When an ordered monolayer of the amine C8H19N (R-NH2 → RNH2*, R = octyl) on bare Nb(110) substrate (5.21 molecules per nm², 2 per cell) is calculated with rev-vdW-DF2 (remark: this kind of calculation missed its lab check), the monolayer thickness (from the uncoated surface's top atom to the molecules', not counting H) is 11.7 Å.
We ran BEEF-vdW + harmonic transition-state theory on rescaled rev-vdW-DF2 geometries and vibrations on inward diffusion of H at the Mo(100) surface (the most weakly bound atom of an adsorbed layer of 10.1 H atoms/nm² (8 per cell), with the others left on the surface, from its most stable site on the surface to that up to 2.15 Å deep, no tunneling) (remark: not checked against measurements; the saddle leads to a state with another adatom moved) and found that its log10 of the rate constant in s⁻¹ (200 °C) is 2.7, its log10 of the rate constant in s⁻¹ (300 °C) is 4.5 and its log10 of the rate constant in s⁻¹ (400 °C) is 5.8.
When an In atom (bonded to 5 O; 3.99 Å from the defect) at an O vacancy (charge 0; the missing O was bonded to 4 In; nearest metals In at 2.0 Å, In at 2.1 Å, In at 2.5 Å, In at 2.7 Å and Ga at 3.4 Å) in amorphous InGaZnO_x (In/Ga/Zn molar ratio 4/1/1) is calculated with LAK on r2SCAN geometries (remark: such values missed their lab check, which had only other elements; a learned potential made the glass), the quadrupole coupling C_Q of ¹¹⁵In is 309 MHz.
When the Si-N pair (SiGa–NAs) in zincblende GaAs (in its lowest form at each charge) is calculated with DD-r2SCAN (remark: the pair may not be bound), the transition level above valence band (+1/-1) is 1.14 eV, the pressure coefficient of the transition level's height above the valence band (+1/-1) is 22 meV/GPa and the pressure coefficient of the transition level's depth below the conduction band (+1/-1) is 91 meV/GPa.
When the H-Ta pair (H_i–Ta_Hf) in HfZrO4 (Pc, no. 7) (polar orthorhombic phase, Hf and Zr in alternate (001) planes, charge -2) is calculated with r²SCAN (remark: such values missed their lab check), the initial-state O 1s binding-energy shift from the perfect crystal (one atom 1.9 Å from the defect's centre, the lower in value of 2 sorts there) is -0.04 eV, the initial-state O 1s binding-energy shift from the perfect crystal (one atom 1.9 Å from the defect's centre, the higher in value of 2 sorts there) is 0.02 eV, the initial-state O 1s binding-energy shift from the perfect crystal (one atom 2.0 Å from the defect's centre) is -0.26 eV, the initial-state O 1s binding-energy shift from the perfect crystal (one atom 2.8 Å from the defect's centre, the lower in value of 2 sorts there) is -0.41 eV, the initial-state O 1s binding-energy shift from the perfect crystal (one atom 2.8 Å from the defect's centre, the higher in value of 2 sorts there) is -0.12 eV and the initial-state O 1s binding-energy shift from the perfect crystal (one atom 3.0 Å from the defect's centre, the lower in value of 2 sorts there) is -0.37 eV.
When *CHCOH → *CCOH + *H over Ir(100) is calculated with RPBE//rev-vdW-DF2 (remark: not checked against measurements), the reaction energy (each species adsorbed separately) is 0.43 eV.
We ran r2SCAN with HSE06 band edges on C in an interstitial position (C_i) in Ga3AlP4 (P-43m, no. 215) (an ordered alloy) (remark: a lower state may be missing) and found that its lowest stable charge is -1 e.
When the H-Mg pair (H_i–Mg_B) in h-BN (at the measured lattice, charge -1, spin 1/2, about Cs symmetry, nucleus: N with 3 B at 1.43 to 1.48 Å, 1.48 Å from the atom with the most spin, mean of 2 alike) is calculated with HSE (remark: this charge is never the stable one), the net p spin on the atom (in its PAW sphere) is 0.017 electrons.
When the Si-B pair (SiC–BC) in cubic diamond (C) (charge 0, spin 1/2, about C3v symmetry, nucleus: C with 3 C at 1.52 to 1.53 Å and 1 Si at 1.73 Å, 2.9 Å from the atom with the most spin, mean of 3 alike) is calculated with DD-PBE0 on HSE06 geometries, the isotropic ¹³C hyperfine coupling a is 5.65 MHz, the axial ¹³C hyperfine coupling b (A∥ = a + 2b) is 3.41 MHz and the net spin on the atom (in its Voronoi cell) is 0.023 electrons.
We ran binary-encounter-Bethe (BEB) theory on G0W0 levels//ωB97X-D3(BJ) on gaseous Si(CF3)3 (name: tris(trifluoromethyl)silicon) (remark: not checked against measurements) and found that its electron energy at the peak of the ionization cross section is 113 eV.
We ran r²SCAN on the H-Ti pair (H_i–Ti_Ga) in beta-Ga2O3 (on the Ga site with 6 O neighbours at a mean 2.00 Å, net spin 0 μB at charge +2 and 1 μB at charge +1, in a metastable form at charge +1) (remark: the pair isn't bound at some charges; this method missed its lab check) and found that its transition level above valence band (+2/+1) is 2.64 eV and its transition level below conduction band (+2/+1) is 0.38 eV.
We ran r²SCAN on interstitial H near the pseudomorphic Al0.5Ga0.5N/GaN(0001) interface (2.4 Å into the Al0.5Ga0.5N from interface 1, the Ga face, (0001), of GaN against Al0.5Ga0.5N, bonded to 1 N at charge +1, bonded to 1 Al + 2 Ga at charge -1, Fermi level at the VBM of GaN, against H2 molecules) (remark: one site in one model; not checked against measurements) and found that its formation energy (charge +1) is 0.05 eV, its formation energy (charge 0) is 2.90 eV and its formation energy (charge -1) is 4.24 eV.
We ran r²SCAN on the Li-Pt pair (Li_i–Pt_Si) in diamond cubic Si (charge -1, Cs symmetry) (remark: the ground state's spin is unsure) and found that its bond length Li-Pt (at the defect, 64-site cell, one k-point) is 2.432 Å and its net spin moment is 2 μB.
We ran HISS on an interstitial H atom near the interface of a HfO2 layer on Ge(001) (5.3 Å into the Ge from interface 2, the lower (001) face of Ge against HfO2, bonded to 2 Ge at charge +1, bonded to 1 Ge at charge -1, Fermi level at the VBM of Ge, against H2 molecules) (remark: one site in one model; not checked against measurements) and found that its formation energy (charge 0) is 1.72 eV and its formation energy (charge -1) is 2.23 eV.
When the etch step (*O)3Si(OCH3) + HF(g) + HF(g) → (*O)2SiF(OCH3) + *OH + HF(g) (HF breaking the Si-O back bond, with a second HF as the proton's relay) on α-cristobalite SiO2(101) with 4.9 × 10¹⁴ OCH3 cm⁻² (1.63 nm² cell) is calculated with HSE06-D3(BJ)//r2SCAN+rVV10 with a ωB97M-V cluster correction (remark: not checked against measurements; a better way to the gas may need less), the desorption energy of the gaseous product is 0.36 eV.
We ran LDA on ZrSSe over PtSe2 (S, Zr and Se planes from the bottom up) under AbC AcB-to-AbC BaC sliding (sites lettered from the bottom, anions in capitals, strained to a common lattice) (remark: not checked against measurements) and found that its peak interlayer shear stress (out of AbC BaC stacking) is 409 MPa.
We ran PBE0-D3(BJ)/SMD//B3LYP-D4 with 12 explicit outer waters on C3H2O4²⁻ coordination to aqueous [Au(C3H3O4)(OH)(H2O)2]⁺ forming [Au(C3H2O4)2]⁻ with loss of 3 H2O (ligand, in any protonation state: malonate) (remark: the same calculation in ωB97M-V/SMD missed its lab check; the method's mean absolute error on like measurements is 3.3 log units) and found that its log10 of the binding constant at 25 °C is 6.7.
When a Zn atom (bonded to 3 O; to 4 O without the defect; 1.90 Å from the defect) at an O vacancy with one H 3.8 Å away (charge -1; as H on metal; the missing O was bonded to 1 Ga and 2 Zn; the metals nearest to the vacant site are In at 1.6 Å, In at 1.8 Å, Zn at 1.9 Å, Zn at 3.5 Å and In at 3.6 Å) in amorphous InGaZnO_x (In/Ga/Zn molar ratio 5/1/3) is calculated with LAK on r2SCAN geometries (remark: such values missed their lab check; a learned potential made the glass; it may ionize in a larger cell; metals trap two of the electrons, and in HSE06 such forms are almost never as stable as charge +1), the quadrupole coupling C_Q of ⁶⁷Zn is 43.1 MHz.
We ran PBEsol on r2SCAN geometries on vacancy-mediated migration of Mg in Pd2Si (P-62m, no. 189) (on Pd's site, paired with a vacancy of Pd) (remark: the same calculation in r2SCAN missed its lab check; the whole cell distorts, so it may depend on the cell's size) and found that its activation energy of diffusion at a fixed vacancy concentration is 1.45 eV.
We ran DD-r2SCAN on the Y-Ta pair (YHf–TaHf) in monoclinic HfO2 (in its lowest form at each charge) (remark: not checked against measurements) and found that its relaxation volume (charge -1, Fermi level at the valence band top) is 6.4 Å³ and its relaxation volume (charge -1, Fermi level at the conduction band bottom) is 5.1 Å³.
When the etch step (*N)2(*NH)SiF + HF(g) + H2O(g) → (*N)(*NH)SiF2 + *NH + H2O(g) (HF breaking the Si-N back bond (to *N), with H2O as the proton's relay) on amorphous Si3N4 with NH2 and NH surface densities of 4.3 and 4.3 nm⁻² (at the Si that starts bonded to F at 1.61, N at 1.70, N at 1.78 and N at 1.82 Å, whose 1.78 Å bond breaks, 1.16 nm² cell) is calculated with rev-vdW-DF2//r2SCAN+rVV10 (remark: not checked against measurements; one patch of a glass that a learned potential made; one site of one small amorphous model; the surface is metastable, as it has a lower form), the co-adsorption energy of both molecules before reaction (negative if bound) is -1.59 eV.
We ran r2SCAN on HSE06 geometries on the vacancy-Sc pair (VN–ScAl) in wurtzite AlN (P6_3mc, no. 186) (charge +2, spin 1/2, about Cs symmetry, nucleus: Al with 4 N at 1.86 to 1.91 Å, 6.17 Å from the atom with the most spin, mean of 2 alike) and found that its quadrupole coupling eQVzz/h of ²⁷Al is -3.44 MHz and its net spin on the atom (in its Voronoi cell) is 0.003 electrons.
When the ligand transfer F* + BCl3 → Cl* + BFCl2, which hands Cl to a top Al atom (originally bonded to 2 O and 2 F) on fluorinated α-Al2O3(0001), with 10.2 F per nm² (1.37 nm² cell) is calculated with transition-state theory on RPBE//r2SCAN+rVV10 (remark: r2SCAN+rVV10 missed its lab check on barriers; a lower path may exist; the starting site has a lower form), the log10 of the rate of crossing the barrier in s⁻¹ (from the gas at 1 Torr, per free site, 150 °C) is -6.0, the log10 of the rate of crossing the barrier in s⁻¹ (from the gas at 1 Torr, per free site, 250 °C) is -4.6 and the log10 of the rate of crossing the barrier in s⁻¹ (from the gas at 1 Torr, per free site, 350 °C) is -3.6.
When an O atom (bonded to 1 In and 2 Ga; to 1 In, 2 Ga and 1 Zn without the defect; 2.65 Å from the defect) at interstitial H (charge -1; as a hydroxyl; nearest metals Zn at 2.5 Å, Zn at 2.5 Å, Ga at 2.6 Å, Ga at 2.6 Å and Ga at 2.9 Å) in amorphous In-Ga-Zn oxide (In:Ga:Zn = 1:2:1) is calculated with LAK on r2SCAN geometries (remark: such values missed their lab check; a learned potential made the glass; metals trap two of the electrons, and in HSE06 such forms are almost never as stable as charge +1; includes a lasting rearrangement of the glass), the quadrupole coupling C_Q of ¹⁷O is -4.84 MHz.